DFT results

ZrTeSeCl<sub>2</sub> in Cm
functional: LDA
remark: doubtful: it includes the strain energy of another functional's geometry
mixing enthalpy with respect to C2/m ZrSe<sub>2</sub>Cl<sub>2</sub> and C2/m ZrTe<sub>2</sub>Cl<sub>2</sub>: -0.796 meV/atom